First-principles data

When triclinic C<sub>8</sub>H<sub>14</sub>F<sub>3</sub>PS [#2] is calculated with r2SCAN+rVV10, the electrons per atom (filled shells, C 2p) is 2.9, the band centre from the valence band top (filled shells, C 2p) is -4.68 eV, the electrons per atom (filled shells, H 1s) is 0.7, the band centre from the valence band top (filled shells, H 1s) is -4.54 eV, the electrons per atom (filled shells, P 3p) is 2.4 and the band centre from the valence band top (filled shells, P 3p) is -5.40 eV.
We ran DFT (r2SCAN) on tetragonal Ta<sub>4</sub>GaSi [#124] and found that its electrons per atom (filled shells, Si 3p) is 2.9 and its band centre from the Fermi level (filled shells, Si 3p) is -4.48 eV.
When orthorhombic EuReO<sub>4</sub> [#63] is calculated with DFT (r2SCAN), the electrons per atom (filled shells, Eu 5d) is 0.9, the band centre from the Fermi level (filled shells, Eu 5d) is -4.93 eV, the electrons per atom (filled shells, Eu 4f) is 6.6, the band centre from the Fermi level (filled shells, Eu 4f) is -0.82 eV, the electrons per atom (filled shells, Re 5d) is 4.3 and the band centre from the Fermi level (filled shells, Re 5d) is -5.63 eV.
We ran DFT (r2SCAN) on monoclinic Hf<sub>2</sub>CoIrBi<sub>2</sub> [#6] and found that its electrons per atom (filled shells, Bi 6s) is 1.6, its band centre from the valence band top (filled shells, Bi 6s) is -11.77 eV, its electrons per atom (filled shells, Bi 6p) is 3.5 and its band centre from the valence band top (filled shells, Bi 6p) is -3.68 eV.
When monoclinic CsKBeBr<sub>4</sub> [#11] is calculated with r2SCAN+rVV10, the electrons per atom (filled shells, Cs 5p) is 6.0, the band centre from the valence band top (filled shells, Cs 5p) is -6.54 eV, the electrons per atom (filled shells, K 3p) is 6.0, the band centre from the valence band top (filled shells, K 3p) is -11.84 eV, the electrons per atom (filled shells, Br 4p) is 5.5 and the band centre from the valence band top (filled shells, Br 4p) is -1.17 eV.
When cubic Sc<sub>4</sub>ON<sub>3</sub> [#221] is calculated with DFT (r2SCAN), the electrons per atom (filled shells, Sc 3d) is 1.5, the band centre from the Fermi level (filled shells, Sc 3d) is -4.15 eV, the electrons per atom (filled shells, O 2p) is 5.0, the band centre from the Fermi level (filled shells, O 2p) is -6.81 eV, the electrons per atom (filled shells, N 2p) is 4.3 and the band centre from the Fermi level (filled shells, N 2p) is -4.16 eV.
We ran DFT (r2SCAN) on hexagonal Cu<sub>3</sub>Zn<sub>2</sub>Si [#194] and found that its electrons per atom (filled shells, Cu 3d) is 9.8, its band centre from the Fermi level (filled shells, Cu 3d) is -4.01 eV, its electrons per atom (filled shells, Zn 3d) is 10, its band centre from the Fermi level (filled shells, Zn 3d) is -7.93 eV, its electrons per atom (filled shells, Si 3p) is 3.8 and its band centre from the Fermi level (filled shells, Si 3p) is -4.60 eV.
We ran r2SCAN+rVV10 on monoclinic RbSb<sub>2</sub>F<sub>7</sub> [#14] and found that its electrons per atom (filled shells, F 2p) is 5.6 and its band centre from the valence band top (filled shells, F 2p) is -3.46 eV.
When Cr2GeTe6 [P-31m] is calculated with r2SCAN+rVV10, the electrons per atom (filled shells, Cr 3d) is 4.9, the band centre from the Fermi level (filled shells, Cr 3d) is -1.99 eV, the electrons per atom (filled shells, Ge 4s) is 1.7, the band centre from the Fermi level (filled shells, Ge 4s) is -7.95 eV, the electrons per atom (filled shells, Ge 4p) is 2.4 and the electrons per atom (filled shells, Te 5s) is 1.8.
When monoclinic Sr<sub>3</sub>In<sub>2</sub>As<sub>4</sub> [#15] is calculated with r2SCAN+rVV10, the electrons per atom (filled shells, In 5s) is 1.0, the band centre from the valence band top (filled shells, In 5s) is -6.38 eV, the electrons per atom (filled shells, In 5p) is 1.8, the electrons per atom (filled shells, As 4s) is 1.6, the band centre from the valence band top (filled shells, As 4s) is -10.30 eV and the electrons per atom (filled shells, As 4p) is 4.4.
When MgAlF5·2H2O [Imma] is calculated with DFT (r2SCAN), the electrons per atom (filled shells, Al 3p) is 0.5, the band centre from the valence band top (filled shells, Al 3p) is -4.21 eV, the electrons per atom (filled shells, O 2p) is 5.1, the band centre from the valence band top (filled shells, O 2p) is -2.90 eV, the electrons per atom (filled shells, H 1s) is 0.3 and the band centre from the valence band top (filled shells, H 1s) is -6.03 eV.
When monoclinic NpI<sub>2</sub>Br<sub>2</sub> [#10] is calculated with r2SCAN+rVV10, the electrons per atom (filled shells, Np 6d) is 2.2, the electrons per atom (filled shells, Np 5f) is 4.0, the band centre from the valence band top (filled shells, Np 5f) is -0.93 eV, the electrons per atom (filled shells, I 5p) is 5.1, the band centre from the valence band top (filled shells, I 5p) is -1.06 eV and the electrons per atom (filled shells, Br 4p) is 5.2.
When monoclinic GdTiO<sub>3</sub>Cl [#12] is calculated with DFT (r2SCAN), the electrons per atom (filled shells, Gd 5d) is 1.2, the band centre from the valence band top (filled shells, Gd 5d) is -2.28 eV, the electrons per atom (filled shells, Gd 4f) is 7.1, the band centre from the valence band top (filled shells, Gd 4f) is -2.15 eV, the electrons per atom (filled shells, Ti 3d) is 1.9 and the band centre from the valence band top (filled shells, Ti 3d) is -2.70 eV.
We ran DFT (r2SCAN) on monoclinic CuAlW<sub>2</sub>O<sub>8</sub> [#13] and found that its electrons per atom (filled shells, Cu 3d) is 9.6, its band centre from the valence band top (filled shells, Cu 3d) is -1.20 eV, its electrons per atom (filled shells, Al 3p) is 0.6, its band centre from the valence band top (filled shells, Al 3p) is -7.29 eV, its electrons per atom (filled shells, W 5d) is 3.1 and its band centre from the valence band top (filled shells, W 5d) is -6.81 eV.
We ran DFT (r2SCAN) on triclinic La<sub>8</sub>Co<sub>3</sub>Pt [#1] and found that its electrons per atom (filled shells, Pt 5d) is 8.8 and its band centre from the Fermi level (filled shells, Pt 5d) is -3.75 eV.
When orthorhombic palladium diantimonide (PdSb<sub>2</sub>) [#58] is calculated with DFT (r2SCAN), the electrons per atom (filled shells, Pd 4d) is 9.2, the band centre from the Fermi level (filled shells, Pd 4d) is -4.00 eV, the electrons per atom (filled shells, Sb 5s) is 1.7, the band centre from the Fermi level (filled shells, Sb 5s) is -9.42 eV, the electrons per atom (filled shells, Sb 5p) is 3.2 and the band centre from the Fermi level (filled shells, Sb 5p) is -3.19 eV.
We ran r2SCAN+rVV10 on tetragonal KEuCu<sub>2</sub>Te<sub>4</sub> [#99] and found that its electrons per atom (filled shells, K 3p) is 6.0, its band centre from the Fermi level (filled shells, K 3p) is -14.56 eV, its electrons per atom (filled shells, Eu 5d) is 1.8, its electrons per atom (filled shells, Eu 4f) is 6.8, its band centre from the Fermi level (filled shells, Eu 4f) is -0.30 eV and its electrons per atom (filled shells, Cu 3d) is 9.8.
When tetragonal SrCu<sub>2</sub>P<sub>2</sub> [#139] is calculated with DFT (r2SCAN), the electrons per atom (filled shells, Cu 3d) is 9.7, the band centre from the Fermi level (filled shells, Cu 3d) is -3.84 eV, the electrons per atom (filled shells, P 3p) is 4.2 and the band centre from the Fermi level (filled shells, P 3p) is -4.49 eV.
When ZrGeSe3S [#36] is calculated with r2SCAN+rVV10, the electrons per atom (filled shells, Zr 4d) is 2.8, the electrons per atom (filled shells, Ge 4s) is 1.6, the band centre from the valence band top (filled shells, Ge 4s) is -8.09 eV, the electrons per atom (filled shells, Ge 4p) is 2.2, the electrons per atom (filled shells, Se 4p) is 4.3 and the band centre from the valence band top (filled shells, Se 4p) is -3.01 eV.
When orthorhombic BaPtCuAl<sub>5</sub> [#44] is calculated with DFT (r2SCAN), the electrons per atom (filled shells, Al 3p) is 2.3 and the band centre from the Fermi level (filled shells, Al 3p) is -3.44 eV.
We ran r2SCAN+rVV10 on triclinic C<sub>18</sub>H<sub>15</sub>F<sub>3</sub>O<sub>2</sub>S<sub>2</sub> [#2] and found that its electrons per atom (filled shells, S 3p) is 3.9, its band centre from the valence band top (filled shells, S 3p) is -2.73 eV, its electrons per atom (filled shells, F 2p) is 5.1 and its band centre from the valence band top (filled shells, F 2p) is -6.37 eV.
When monoclinic K<sub>2</sub>Zn<sub>3</sub>SnAs<sub>4</sub> [#8] is calculated with r2SCAN+rVV10, the electrons per atom (filled shells, Sn 5p) is 2.3, the electrons per atom (filled shells, As 4s) is 1.7, the band centre from the Fermi level (filled shells, As 4s) is -10.79 eV, the electrons per atom (filled shells, As 4p) is 4.4 and the band centre from the Fermi level (filled shells, As 4p) is -2.65 eV.
We ran r2SCAN+rVV10 on C13H10BrClN2PdS [P-1] and found that its electrons per atom (filled shells, C 2p) is 2.8, its band centre from the valence band top (filled shells, C 2p) is -4.99 eV, its electrons per atom (filled shells, S 3p) is 3.9, its band centre from the valence band top (filled shells, S 3p) is -3.72 eV, its electrons per atom (filled shells, Br 4p) is 5.5 and its band centre from the valence band top (filled shells, Br 4p) is -1.44 eV.
We ran DFT (r2SCAN) on Ba3PdAl10O20 [C2/m] and found that its electrons per atom (filled shells, Ba 5p) is 5.9, its band centre from the valence band top (filled shells, Ba 5p) is -10.64 eV, its electrons per atom (filled shells, Pd 4d) is 7.9, its band centre from the valence band top (filled shells, Pd 4d) is -3.63 eV, its electrons per atom (filled shells, Al 3p) is 0.7 and its band centre from the valence band top (filled shells, Al 3p) is -3.85 eV.
We ran r2SCAN+U on monoclinic CuNiCoO<sub>4</sub> [#12] and found that its electrons per atom (filled shells, O 2p) is 5.0 and its band centre from the Fermi level (filled shells, O 2p) is -4.23 eV.
We ran DFT (r2SCAN) on tetragonal FeNi<sub>2</sub>ZnN [#123] and found that its electrons per atom (filled shells, Fe 3d) is 6.7, its band centre from the Fermi level (filled shells, Fe 3d) is -2.78 eV, its electrons per atom (filled shells, Ni 3d) is 8.8, its band centre from the Fermi level (filled shells, Ni 3d) is -1.91 eV, its electrons per atom (filled shells, Zn 3d) is 10 and its band centre from the Fermi level (filled shells, Zn 3d) is -7.37 eV.
We ran DFT (r2SCAN) on cubic La<sub>5</sub>Ru<sub>3</sub>Ge<sub>2</sub> [#199] and found that its electrons per atom (filled shells, Ge 4s) is 1.4, its band centre from the Fermi level (filled shells, Ge 4s) is -8.77 eV, its electrons per atom (filled shells, Ge 4p) is 2.8 and its band centre from the Fermi level (filled shells, Ge 4p) is -2.78 eV.
When TiMnGa5 [P4/mmm] is calculated with DFT (r2SCAN), the electrons per atom (filled shells, Ga 4p) is 2.2 and the band centre from the Fermi level (filled shells, Ga 4p) is -4.27 eV.
When orthorhombic La<sub>2</sub>Pd<sub>6</sub>AsP [#59] is calculated with DFT (r2SCAN), the electrons per atom (filled shells, As 4s) is 1.5, the band centre from the Fermi level (filled shells, As 4s) is -12.18 eV, the electrons per atom (filled shells, As 4p) is 3.7, the band centre from the Fermi level (filled shells, As 4p) is -4.07 eV, the electrons per atom (filled shells, P 3p) is 3.7 and the band centre from the Fermi level (filled shells, P 3p) is -4.69 eV.
When rhombohedral Mg<sub>4</sub>Ni<sub>5</sub>Sn<sub>6</sub> [#160] is calculated with DFT (r2SCAN), the electrons per atom (filled shells, Ni 3d) is 9.0, the band centre from the Fermi level (filled shells, Ni 3d) is -1.80 eV, the electrons per atom (filled shells, Sn 5s) is 1.6, the band centre from the Fermi level (filled shells, Sn 5s) is -7.54 eV, the electrons per atom (filled shells, Sn 5p) is 3.2 and the band centre from the Fermi level (filled shells, Sn 5p) is -2.99 eV.
We ran r2SCAN+rVV10 on monoclinic tetrafluorophosphorane (PHF<sub>4</sub>) [#14] and found that its electrons per atom (filled shells, P 3p) is 1.2, its band centre from the valence band top (filled shells, P 3p) is -5.50 eV, its electrons per atom (filled shells, H 1s) is 1.0, its band centre from the valence band top (filled shells, H 1s) is -2.90 eV, its electrons per atom (filled shells, F 2p) is 5.5 and its band centre from the valence band top (filled shells, F 2p) is -3.19 eV.
When orthorhombic BaAg<sub>10</sub>Ga<sub>2</sub> [#69] is calculated with DFT (r2SCAN), the electrons per atom (filled shells, Ba 5p) is 6.0, the band centre from the Fermi level (filled shells, Ba 5p) is -13.86 eV, the electrons per atom (filled shells, Ag 4d) is 9.9, the band centre from the Fermi level (filled shells, Ag 4d) is -4.98 eV, the electrons per atom (filled shells, Ga 4s) is 1.3 and the band centre from the Fermi level (filled shells, Ga 4s) is -6.66 eV.